We ran r2SCAN molecular dynamics on the recoil ejection of Au from the surface of clean Au(100) surface (topmost Au, 8-fold coordinated to Au atoms of the surface, recoiling along the outward normal with an initial 4.465 eV, lateral cell area 1.35 nm², 0 K, single MD trajectory) and found that its magnetisation integrated within the Au's atomic spheres at t = 262.35 fs is 0.31 Bohr magnetons and its magnetisation integrated within the Au's atomic spheres at t = 346.35 fs is 0.36 Bohr magnetons.